First-principles data

| compound | system | theory | remark | result |
|---|---|---|---|---|
| spinel Co3O4(110)/rhombohedral SrCN2(01-12) heterostructure | - | r2SCAN+rVV10 with HSE06 band edges | - | Ev(Co3O4) - Ev(SrCN2) -0.49 eV; Ec(Co3O4) - Ec(SrCN2) -1.70 eV |
| cubic CoSi(110) deposited on cubic Dy2O3(110) | - | r2SCAN+rVV10 with HSE06 band edges | this method failed a lab check: a barrier's change between two metals on one substrate; 4f levels left out | barrier height ΦBn 1.62 eV; barrier height ΦBp 3.87 eV |
| HgxCd1−xTe (x = 0.5)/MgTe interface on CdTe(110) | - | HSE06 + SOC | - | Ec(MgTe) - Ec(Hg0.5Cd0.5Te) 1.552 eV; Ev(Hg0.5Cd0.5Te) - Ev(MgTe) 0.914 eV; theoretical energy gap of Hg0.5Cd0.5Te 0.426 eV; theoretical energy gap of MgTe 2.891 eV |
| amorphous Si0.9Hf0.1O1.22N0.52 on GaN | - | DFT-r2SCAN | a learned potential made the glass | ρ (insulator) 2.963 g cm⁻³; electronic dielectric constant of the gate insulator 2.703 |
| tetragonal ZnSnAs2(110)/tetragonal AlInP2(112) [zincblende (110)] heterostructure, lattice match 3 | - | DFT-HSE06 | not checked against measurements | Ev(ZnSnAs2) - Ev(AlInP2) 0.73 eV; Ec(ZnSnAs2) - Ec(AlInP2) -0.80 eV |
| monolayer Bi2Se3 on TiS2 | - | r2SCAN+rVV10 | - | ideal work of separation (unrelaxed) 0.250 J/m²; interface distance d 3.248 Å; contact work function 6.004 eV; change in E_vac after adding the 2D layer -0.213 eV |
| LuSi contact to c-BN(110) | - | r2SCAN with HSE06 band edges | this method failed its lab check | barrier height ΦBn 2.96 eV; barrier height ΦBp 2.82 eV |
| PtSi(110)/Si(111) interface with Se substituted for Si | 1.3×10¹⁴ cm⁻² | DFT-HSE06 | an idealized interface; the same calculation in r2SCAN failed its lab check | dopant segregation energy (interface minus Si bulk) -2.02 eV; interface segregation energy with respect to a bulk-like site in PtSi -2.52 eV; relative solute energy in bulk PtSi (solute in bulk Si taken as zero) 0.50 eV; change in n-type Schottky barrier height (doped − undoped) -0.06 eV |